First-principles data

DFT (PBEsol) gives MnCoNi in P3m1 (+3% biaxial strain in the (0001) plane) an average volume per atom of 11 A^3/atom.
DFT (PBE) gives fcc Ir in Fm-3m an average DOS within approximately ±0.2 eV of the Fermi level of 0.963 states/eV per atom, a ⟨v_F⟩ of 7.574 10⁵ m/s, a shear modulus (VRH average) of 224.6 GPa, a VRH Young's modulus of 554.9 GPa, a C11 of 590.4 GPa and a C12 of 228.7 GPa. In experiments on it, the shear modulus is 209.6 GPa (polycrystal, 293 K), the Young's modulus is 538 GPa (fcc), the C11 is 599.47 GPa (single crystal, 298 K) and the C12 is 242 GPa (single crystal, 300 K).